Calculated properties

Calculations on C3Si5 (P3m1) with GFN1-xTB (tight binding) (remark: doubtful: it relaxed to a cell whose proportions differ from the given one's by over 8%) yield an average volume per atom of 13.5 Å^3/atom.
Calculations on MgHg<sub>4</sub>S<sub>5</sub> (I-4m2, No. 119) with GGA-PBEsol yield an arithmetic mean of the Voigt and Reuss shear moduli of 16.01 GPa, a Young's modulus E in the Hill approximation of 44.06 GPa, a single-crystal elastic constant C11 of 88.11 GPa, a single-crystal elastic constant C12 of 38.94 GPa, a single-crystal elastic constant C13 of 53.41 GPa and a single-crystal elastic constant C33 of 67.97 GPa.
Calculations on dicobalt phosphide (Fm-3m, No. 225) ((001)-plane biaxial strain: +2.25%, cell clamped out of plane) with GGA-PBEsol yield a calculated band gap of 0.00 eV.
Calculations on InGaAsSb (R3m, No. 160) with MACE-MPA-0 (machine-learned potential) yield a lowest zone-center optical phonon frequency (negative if imaginary) of 40.22 1/cm.
With LDA (VWN), we obtain for a two-dimensional structure of Zr<sub>2</sub>Se<sub>3</sub>S a hole effective mass (harmonic mean over directions) of 0.170 m₀.
With GGA-PBEsol, we obtain for BaSrPd<sub>4</sub>Sb<sub>4</sub> (C2/m, No. 12) a calculated band gap of 0.00 eV.
With GGA-PBEsol, we obtain for TaZrSi<sub>2</sub> (R-3m, No. 166) ((0001)-plane biaxial strain: +2%, cell clamped out of plane) (remark: without LO-TO splitting) a highest-frequency Γ mode without LO–TO splitting of 350 1/cm.
Calculations on InAlN<sub>2</sub> (P3m1, No. 156) ([0001] axis strained uniaxially by -4.5%) with GGA-PBEsol (remark: without LO-TO splitting) yield a highest-frequency Γ mode without LO–TO splitting of 733 1/cm.